According to r2SCAN, V5W5Cr2 (C2/m) has a spectral reflectance R(λ) at 450 nm of 56 %, a spectral reflectance R(λ) at 550 nm of 58 %, a spectral reflectance R(λ) at 633 nm of 58 % and a spectral reflectance R(λ) at 650 nm of 58 %. According to r2SCAN, MgCrVS4 (magnesium chromium vanadium sulfide) (Imma) has a hole effective mass along a of 0.96 m_0, a c-axis hole effective mass of 2.3 m_0 and a m*_h,b of 5.1 m_0. According to r²SCAN+rVV10, Pr(HSeO3)(SeO3) (Pca2_1) has an average Bader volume of Pr of 16.2 Å³, an average Bader volume of H of 1.4 Å³, an average Bader volume of Se of 16.8 Å³ and an average Bader volume of O of 14.5 Å³. At the r²SCAN+rVV10 level, LiSrSeBr (R-3m) shows an energy above the convex hull of 60 meV atom⁻¹, an atomization energy per atom of 3.94 eV atom⁻¹ and a mass density of 3.78 g/cm³.